{"compound": "P2/c LuTaO4 (11-1)/Pnnm CaBr2 (010) heterojunction, lattice match 2", "method": "r2SCAN+rVV10 with HSE06 band edges", "hole barrier from LuTaO4 into CaBr2 [eV]": -1.00, "electron barrier from CaBr2 into LuTaO4 [eV]": -1.18}
{"compound": "YCoSi2", "space_group": "Cmcm, #63", "method": "r2SCAN", "theoretical density [g/cc]": 5.26, "energy relative to competing phases [meV atom⁻¹]": -6, "E_coh [eV/atom]": 5.29, "DOS(E_F) [per eV per atom]": 0.44}
{"compound": "Fm-3m NaBr (100) covered by Cmcm Hf3AlN (021)", "method": "r2SCAN+rVV10", "remark": "this method failed a lab check: work of separation", "ideal work of separation [J m⁻²]": 0.508}
{"compound": "Be3Ca/a-SiO2 interface", "method": "r2SCAN with HSE06 band edges", "remark": "a learned potential made the glass; doubtful", "E_F − E_v at the interface [eV]": 6.15}
{"compound": "Fm-3m MgSe (100) covered by I4/mcm Mo2B (001)", "method": "r2SCAN+rVV10", "remark": "this method failed a lab check: work of separation", "ideal work of separation [J m⁻²]": 1.35}
{"compound": "Fm-3m ZrO2 (110)/Fm-3m KBr (100) heterojunction", "method": "r2SCAN+rVV10 with HSE06 band edges", "hole barrier from ZrO2 into KBr [eV]": -0.272, "electron barrier from KBr into ZrO2 [eV]": -0.793}
{"compound": "P63/mmc BaAgSb (10-12) covered by C2/c Nb2O5 (001)", "method": "r2SCAN+rVV10", "ideal work of separation [J m⁻²]": 1.19, "shortest interfacial contact distance [angstrom]": 2.65, "interfacial dipole shift [eV]": 1.45}
{"compound": "R-3m SnSb2Te4 (0001) covered by Fm-3m AgCl (100), lattice match 2", "method": "r2SCAN+rVV10", "ideal work of separation [J m⁻²]": 0.430, "shortest interfacial contact distance [angstrom]": 2.95, "interfacial dipole shift [eV]": 0.757}
{"compound": "Pnma GeSe (100)/Cmce P (010) heterojunction", "method": "r2SCAN+rVV10 with HSE06 band edges", "hole barrier from GeSe into P [eV]": -0.363, "electron barrier from P into GeSe [eV]": 0.576}
{"compound": "I-42d CuInSe2 (110) covered by Pm-3m CsAu (110)", "method": "r2SCAN+rVV10", "ideal work of separation [J m⁻²]": 0.638, "shortest interfacial contact distance [angstrom]": 2.82, "interfacial dipole shift [eV]": -2.16}
{"compound": "Pmn21 Ag3PSe4(010) on F-43m GaAs(111)A, fit 2", "method": "r2SCAN+rVV10", "ideal work of separation [J m⁻²]": 0.626, "shortest interfacial contact distance [angstrom]": 2.53, "interfacial dipole shift [eV]": 0.402}
{"compound": "Pm-3m LaMg (110) covered by I41/amd Zr9S2 (110)", "method": "r2SCAN+rVV10", "ideal work of separation [J m⁻²]": 2.26, "shortest interfacial contact distance [angstrom]": 2.82, "Φ(Zr9S2) − Φ(LaMg) [eV]": 0.182}